Pt₄Ir(001) (I4/m), 7.9 Å film; PW91; density of states within about 0.2 eV of the Fermi level: 1.576 states/eV per atom
galena (PbS) (Fm-3m), Se substituting for S, 1 in 16; r²SCAN; substitution energy: 0.04 eV
ordered In₀.₅Al₀.₅P (P3m1), neutral aluminum monovacancy (V_Al), 36-atom cell; B3LYP (remark: doubtful); net spin moment of the cell: 1 μB
AgSbSe2 (P4/mmm); LAK; density of states within about 0.4 eV of the Fermi level: 0.340 states/eV per atom